DFT results

compound	case	method	remark	energy relative to the antipolar Pbca film [meV per formula unit]
tetragonal (P42/nmc) phase of Hf0.5Zr0.5O2 doped with Ga on 6.25% of cation sites, with 1.56% of the O sites vacant for charge compensation	epitaxial constraint: polar phase (111), biaxial strain -3%, orientation of lowest energy for this phase, 1 SQS, Hf15Zr15Ga2O63	DFT-PBEsol	the same calculation in r2SCAN+rVV10 missed its lab check; the tetragonal cell is distorted, and is tetragonal only on average	-46.5
ZrO2 in the tetragonal P42/nmc phase with 6.25% germanium substitution on the cation sublattice	epitaxial constraint: polar phase (111), biaxial strain -3%, orientation of lowest energy for this phase, 1 SQS, Zr30Ge2O64	DFT-PBEsol	the same calculation in r2SCAN+rVV10 missed its lab check; the tetragonal cell is distorted, and is tetragonal only on average	-55.8